the reaction CH3CH2I* → C2H5* + I* on Rh(111) precovered with 6.0 Cl per nm², 1.01 nm² cell by RPBE//rev-vdW-DF2 → activation energy from the adsorbed reactant 1.14 eV, reverse activation barrier from the separately adsorbed products 1.49 eV, transition-state destabilisation relative to the clean surface, both energies referenced to the gas (positive = less stable) 0.95 eV